DFT results

Crystal & Space group & Case & Theory & Remark & Result \\
\hline
Ag₂GaLuSe₄ & I4̄, #82 & - & DFT (PBEsol) & - & shear modulus (VRH average) 10.28 GPa; Hill Young's modulus EH 29.08 GPa; elastic stiffness coefficient c11 62.79 GPa; elastic stiffness coefficient c12 50.70 GPa; elastic stiffness coefficient c13 52.27 GPa \\
SrAsH & P21/m & -0.8% biaxial strain in the (010) plane & HSE06 hybrid DFT & - & first-shell Sr bond distance (max.) 2.753 angstrom; lattice strain perpendicular to the (010) planes 0.538 % \\
Al₂Mn₃Sn & P3̄m1, #164 & - & HSE06 hybrid DFT & doubtful: it relaxed to a cell whose proportions differ from the given one's by over 8% & minimum optical phonon frequency ω_min at the Γ point (imaginary modes negative) 86.57 cm⁻¹ \\
CoNb₄PdTi₆ & I4/mmm, #139 & - & HSE06 hybrid DFT & - & mean atomic volume 16.3 Å³ per atom \\